First-principles data

| Crystal | Symmetry | Theory | Remark | Result |
|---|---|---|---|---|
| TaV2W2 | No. 166 | r²SCAN | - | Ta 5d electron count per atom (filled states) 4.1; band center ε_5d − EF of occupied Ta states -2.23 eV; V 3d electron count per atom (filled states) 3.9; band center ε_3d − EF of occupied V states -1.42 eV; W 5d electron count per atom (filled states) 5.1; band center ε_5d − EF of occupied W states -2.17 eV |
| LaHfTaO6 | P-31c | r²SCAN | - | effective mass of electrons 3.20 m_e |
| AlOBr (aluminium oxybromide) | No. 29 | r2SCAN+rVV10 | - | calculated band-gap energy 3.7 eV |
| Mn2O4V | No. 8 | r2SCAN+U | - | Mn 3d electron count per atom (filled states) 5.1; occupied Mn 3d band center relative to the valence band maximum -3.74 eV; V 3d electron count per atom (filled states) 3.1; occupied V 3d band center relative to the valence band maximum -2.83 eV; O 2p electron count per atom (filled states) 5.1; occupied O 2p band center relative to the valence band maximum -4.71 eV |
| Sr4GaP4 | P42/nmc | r2SCAN+rVV10 | - | average interband ε₂ between 800 and 2500 nm 4.7 |
| Fe2Ga5Y4 | No. 10 | r²SCAN | - | mean Bader effective charge QB of Y 1.60 e; mean Bader effective charge QB of Fe -0.74 e; mean Bader effective charge QB of Ga -0.99 e |
| Li2Se6Ti2U | No. 12 | r²SCAN | - | calculated band-gap energy 0.0 eV |
| Fe5Sn | Cmmm | r²SCAN | - | density 8.36 g cm⁻³ |
| C14H11NO4S | No. 2 | r2SCAN+rVV10 | - | electric field gradient Vzz at N 5.61 ×10²¹ V/m²; electric field gradient asymmetry η at the nitrogen nucleus 0.79; absolute value of eQV_zz/h at the nitrogen nucleus 2.77 MHz; highest ν_NQR(N) 2.62 MHz; electric field gradient Vzz at S 3.40 ×10²¹ V/m²; electric field gradient asymmetry η at the sulfur nucleus 0.04 |
| SrAg6Si2 | P4/mmm | r²SCAN | - | mean Bader effective charge QB of Sr 1.41 e; mean Bader effective charge QB of Ag -0.14 e; mean Bader effective charge QB of Si -0.27 e |
| Au2BaCa2 | No. 36 | r²SCAN | metallic, and in good metals electrons carry most of the heat | Pugh's ratio B/G 2.86; longitudinal speed of sound 2.62 km s⁻¹; vt 1.28 km s⁻¹; average speed of sound 1.44 km s⁻¹; Debye temperature (ΘD) 135 K; minimum lattice thermal conductivity 0.29 W/(m·K) |
| NPb2Sc4 | No. 139 | r²SCAN | - | D(EF) 0.65 per eV per atom |
| Bi4CsF13 | No. 82 | r2SCAN shifted to the HSE06 gap + SOC | - | lowest photon energy with direct absorption coefficient α_dir ≥ 1 μm⁻¹ 5.93 eV; calculated absorption onset energy minus bandgap 0.20 eV; lowest photon energy with direct absorption coefficient α_dir ≥ 10 μm⁻¹ 6.02 eV; 589 nm absorption coefficient due to k-conserving transitions 0.00 per μm; limiting efficiency of a 0.5-micrometre-thick solar cell based on the direct absorption spectrum 0.0 % |
| C18H10Cd2N4O12 | No. 12 | r2SCAN+rVV10 shifted to the HSE06 gap | - | na(589 nm) 1.83; refractive index n along [010] at λ = 589 nm 2.44; index of refraction at 589 nm for light polarized perpendicular to the ab-plane 2.62 |
| Ba3CuPd | No. 11 | r²SCAN | - | electric field gradient Vzz at Pd -4.75 ×10²¹ V/m²; electric field gradient asymmetry η at the palladium nucleus 0.61; absolute value of eQV_zz/h at the palladium nucleus 75.8 MHz; highest ν_NQR(Pd) 21.4 MHz; electric field gradient Vzz at Cu 4.37 ×10²¹ V/m²; electric field gradient asymmetry η at the copper nucleus 0.86 |
| As3Bi4S | No. 6 | r2SCAN+rVV10 | - | 400–700 nm absorption cross section per volume of a sphere in water in the small-particle limit 6.6 μm²/μm³; 700–1350 nm absorption cross section per volume of a sphere in water in the small-particle limit 2.3 μm²/μm³ |
| CrNa3S6Zr2 | No. 12 | r²SCAN | - | net magnetic moment μ 0.2 μ_B/atom |
| InTi3Zn2 | No. 123 | r²SCAN | metallic, and in good metals electrons carry most of the heat | electronic thermal conductivity from the Wiedemann–Franz law at 300 K 21 W/(m·K); Pugh's ratio B/G 1.63; longitudinal speed of sound 5.54 km s⁻¹; vt 3.22 km s⁻¹; average speed of sound 3.57 km s⁻¹; Debye temperature (ΘD) 416 K; minimum lattice thermal conductivity 1.0 W/(m·K) |
| CuHS | No. 4 | r2SCAN+rVV10 | - | ΔE_hull 34 meV per atom; energy of cohesion 3.35 eV/atom; density 3.79 g cm⁻³ |
| BiSbSn4Te2 | No. 10 | r2SCAN+rVV10 | - | Sn 5s electron count per atom (filled states) 1.7; band center ε_5s − EF of occupied Sn states -6.57 eV; Sn 5p electron count per atom (filled states) 2.2; Bi 6s electron count per atom (filled states) 1.7; band center ε_6s − EF of occupied Bi states -10.88 eV; Bi 6p electron count per atom (filled states) 3.3 |
| FeMnTi4 | No. 123 | r²SCAN | - | K0 129 GPa |
| CuHfInS2Se | No. 63 | r²SCAN | elastically unstable | elastic modulus c11 115 GPa; elastic modulus c12 20.2 GPa; elastic modulus c13 15.6 GPa; elastic modulus c22 47.1 GPa; elastic modulus c23 17.9 GPa; elastic modulus c33 128 GPa |
| Co2Hf2Sc | No. 127 | r²SCAN | - | mean Bader basin volume V_Bader of Sc 13.0 Å^3; mean Bader basin volume V_Bader of Hf 16.3 Å^3; mean Bader basin volume V_Bader of Co 20.4 Å^3 |
| CoNiPdPt | No. 119 | r²SCAN | - | average interband ε₂ between 800 and 2500 nm 40 |